Calculations on W_Si at the (112)[1-10] STGB in C11b MoSi2 (1.22 solute atoms per nm²) with r2SCAN (remark: not checked against measurements) yield a segregation energy from the same sort of site in bulk MoSi2 (negative if bound) (most stable site) of -2.52 eV.